Simulation summary

* MnPd5Sb [P4/mmm]: MACE-MPA-0 (machine-learned potential) wavenumber of the lowest-lying optical phonon at the Brillouin zone centre (negative if imaginary) 87.56 cm^-1
* trigonal Ga6 Hf10 N1 [P-31m, #162]: PET-MAD-S 1.6 (machine-learned potential) wavenumber of the lowest-lying optical phonon at the Brillouin zone centre (negative if imaginary) 43.70 cm^-1
* Co2NiCuAl4 [Amm2]: PET-OMat-S (machine-learned potential) wavenumber of the lowest-lying optical phonon at the Brillouin zone centre (negative if imaginary) 96.57 cm^-1
* triclinic C<sub>16</sub>H<sub>12</sub>N<sub>8</sub>O<sub>2</sub> [P-1, #2]: r²SCAN+D3(BJ) wavenumber of the lowest-lying optical phonon at the Brillouin zone centre (negative if imaginary) 54.75 cm^-1
* trigonal C4 Cr1 Si1 Ti2 [P3m1, #156]: MACE-MPA-0 (machine-learned potential) wavenumber of the lowest-lying optical phonon at the Brillouin zone centre (negative if imaginary) 92.81 cm^-1
* triclinic C<sub>20</sub>H<sub>16</sub>Cl<sub>4</sub>Cu<sub>4</sub>P<sub>4</sub> [P-1, #2]: HSE06+D3(BJ) wavenumber of the lowest-lying optical phonon at the Brillouin zone centre (negative if imaginary) 29.44 cm^-1
* orthorhombic Co2 Ir1 Ru1 Si4 [Pmmm, #47]: PET-OMat-S (machine-learned potential) wavenumber of the lowest-lying optical phonon at the Brillouin zone centre (negative if imaginary) -68.37 cm^-1
* cubic Cd1 O6 Re1 Sr2 [Fm-3m, #225]: DFT (PBEsol) wavenumber of the lowest-lying optical phonon at the Brillouin zone centre (negative if imaginary) -183.0 cm^-1
* orthorhombic Ag1 Cs1 O2 [Pmmm, #47]: DFT (PBEsol) wavenumber of the lowest-lying optical phonon at the Brillouin zone centre (negative if imaginary) 55.65 cm^-1
* monoclinic C<sub>4</sub>HAs<sub>5</sub> [P2<sub>1</sub>/c, #14]: PET-OMAD-S+D3(BJ) (machine-learned potential) wavenumber of the lowest-lying optical phonon at the Brillouin zone centre (negative if imaginary) 45.26 cm^-1
* CIN [Pmmn], at 1.5 GPa: r²SCAN+D3(BJ) wavenumber of the lowest-lying optical phonon at the Brillouin zone centre (negative if imaginary) 59.36 cm^-1
* MgSc2CSn [P4/mmm]: MACE-MPA-0 (machine-learned potential) wavenumber of the lowest-lying optical phonon at the Brillouin zone centre (negative if imaginary) 110.3 cm^-1
* rhombohedral Ge1 In4 Se8 Sn1 [R3m, #160]: MACE-MPA-0 (machine-learned potential) wavenumber of the lowest-lying optical phonon at the Brillouin zone centre (negative if imaginary) 20.62 cm^-1
* tetragonal Al3 Co1 Ni3 Pt1 [P4mm, #99]: MACE-MPA-0 (machine-learned potential) wavenumber of the lowest-lying optical phonon at the Brillouin zone centre (negative if imaginary) 83.64 cm^-1
* tetragonal Mn1 Sb1 Sr1 Zn1 [P4/nmm, #129]: DFT (PBEsol) (remark: not the ground state) wavenumber of the lowest-lying optical phonon at the Brillouin zone centre (negative if imaginary) 40.70 cm^-1
* tetragonal Ag2 Hf1 Rh4 Si1 [P4/mmm, #123]: DFT (PBEsol) wavenumber of the lowest-lying optical phonon at the Brillouin zone centre (negative if imaginary) 83.39 cm^-1